First-principles data

Hf7AsO16 (P1, triclinic), (001) face
functional: r2SCAN
E_surf: 1.18 J/m2

PrMg2Ni9 (R-3m, rhombohedral)
functional: r2SCAN
formation enthalpy: -0.19 eV atom⁻¹

B6N5 (C2/m)
functional: r2SCAN
magnetic moment: 0.00 μB/atom

CuAu2TaTe4 (Pma2, orthorhombic), interstitial H
functional: r2SCAN+rVV10, against HSE06's band edges
distance of the deepest charge transition level from the closer band edge: 0.42 eV
defect donor level below the conduction band edge: 1.17 eV
acceptor ionization energy: 0.42 eV
formation energy of H_i⁺ at the VBM: 1.37 eV

K3NbTeS3 (P1, triclinic)
functional: HSE06
computed minimum vertical gap between the valence and conduction bands: 2.50 eV

Cu2RuI5 (Cm, monoclinic)
functional: revTPSS
computed E_gap: 0.00 eV

TaW3B4 (Imm2, orthorhombic), (110) face
functional: r2SCAN
E_surf: 2.72 J/m2

Rh2Ge3O9 (C2/c, monoclinic)
functional: r2SCAN
magnetic moment: 0.00 μB/atom